DFT results

α-cristobalite SiO2(101) with 4.9 Si-CH3 per nm², C atom (in CO2; bonded to 2 O, and to C of the surface) of reacted CO2 (turned into C2H3O2 (with CH3 from the slab, on Si)), coverage 0.61 per nm² by r²SCAN on r²SCAN+rVV10 geometries (remark: other products may be lower) -> Bader charge of C (ground state) 1.58 e